Calculated properties

[transition-state theory on rev-vdW-DF2//r²SCAN+rVV10] methylated amorphous SiO2 with 2.8 × 10¹⁴ Si-CH3/cm² and 1.4 × 10¹⁴ OH/cm² (SiOCH model), bis(ethylcyclopentadienyl)ruthenium adsorbed on a full inhibitor layer of butyl(dimethylamino)dimethylsilane (bound by SiMe2(nBu)(NMe2) + H* → SiC6H15* + C2H7N; 0.7 per nm²), 1.45 nm² cell, gas at 10 Pa (remark: not checked against measurements; one patch of a glass that a learned potential made; the slab may have a lower form; with estimated vibrations): log10 of the equilibrium fractional coverage by the intact molecule at 250 °C, ignoring reactions = -9.1